Simulation summary

According to PET-OMAD-S (machine-learned potential), a neutral B antisite on the Pt site (12-fold site) in LaPt3B (space group Pm) (30-atom cell, from the pure elements) has a formation energy of 2.36 eV.

According to HSE, a neutral Pt-on-As antisite in LaPtAs (space group P63/mmc) (36-atom cell, from the pure elements) (remark: doubtful: it includes the strain energy of another functional's geometry) has a formation energy of 1.55 eV.

According to LDA, a neutral Ti antisite on the Cr site in TiCrN (space group P4/nmm) (24-atom cell, from the pure elements) (remark: doubtful: it includes the strain energy of another functional's geometry) has a formation energy of -0.39 eV.

At the r²SCAN level, a neutral Zn vacancy (site 2 of 2) in MgTiRh4Zn2 (space group P4/mmm) (32-atom cell, from the pure elements) shows a formation energy of 3.08 eV.

At the GGA-PBEsol level, a neutral P vacancy in CaCdPH (space group P6_3mc) (32-atom cell, from the pure elements) (remark: doubtful) shows a formation energy of 2.46 eV.

According to GGA-PBEsol, neutral Cu at an interstitial site in TiAgF6 (space group P-1) (32-atom cell, from the pure elements) (remark: doubtful) has a formation energy of -1.69 eV.

At the GGA-PBEsol level, a neutral Sr vacancy (next to 12 Al and 4 Sr) in ordered Sr0.75Ca0.25Al2 (space group P3m1) (36-atom cell, from the pure elements) shows a formation energy of 1.93 eV.

According to BEEF-vdW, a neutral Pt vacancy (site 4 of 4) in HfPt4Se9Te (space group P3m1) (45-atom cell, from the pure elements) (remark: doubtful: it includes the strain energy of another functional's geometry) has a formation energy of 2.97 eV.